Computed values

Q: What does hybrid DFT (HSE06) give for Ru2LaSrSi2 in No. 99?
A: The volume per atom is 22.8 Å³ per atom.

Q: What does PET-OMat-S (machine-learned potential) give for Fe2PtNi3 in P4/mmm?
A: The volume per atom is 12.0 Å³ per atom.

Q: What does DFT (r2SCAN) give for Ca4ZnCu5In2 in Amm2?
A: The volume per atom is 19.5 Å³ per atom.

Q: What does PET-OMat-S (machine-learned potential) give for RhCoBaP2 in No. 119?
A: The volume per atom is 19.2 Å³ per atom.